Computed values

* L21 Cu₂ZrIn, (111) surface plane, top layer half a layer of In, then Cu: DFT-r2SCAN work function 4.53 eV